{"formula": "Mn2ScCaGe2", "sg": "P-3m1", "case": "spins up-up-down", "xc": "AM05", "magnetic moment [μB per atom]": 0.38}
{"formula": "VTi2SSe5", "sg": "P3m1", "case": "+1.5% shear strain between [11-20] and [1-100]", "xc": "HSE06+D3(BJ)", "magnetic moment [μB per atom]": 0.13}
{"formula": "Al10WTi", "sg": "P312", "case": "+1.5% biaxial strain in the (0001) plane", "xc": "DFT-r2SCAN", "remark": "doubtful", "magnetic moment [μB per atom]": 0.10}
{"formula": "PdCo3Fe4B4", "sg": "Amm2", "case": "+5.4% shear strain between [100] and [010]", "xc": "BEEF-vdW", "magnetic moment [μB per atom]": 0.87}